DFT results

Within r2SCAN+rVV10, an Al atom (bonded to O and 2 C, and to O of the surface) of intact adsorbed AlMe2(OiPr) on hydroxylated α-Al2O3(0001) surface with 15.3 bridging OH groups per nm² (coverage 0.73 per nm²) is found to have a bond length Al-O of 1.78 Å, a shortest bond length Al-C of 1.97 Å, a longest bond length Al-C of 1.98 Å, a bond length Al-O (to the surface) of 1.91 Å and a height above the adsorbate-free surface's top heavy atom of 2.0 Å.